{"formula": "PbEr₂I₂", "sg": "R3̄m, #166", "case": "(0001)-oriented surface", "xc": "HSE06, as a correction to r2SCAN+rVV10", "remark": "4f levels left out", "HSE06 ionisation potential (IP) [eV]": 4.01, "hybrid-functional (HSE06) electron affinity at the most stable facet [eV]": 3.76}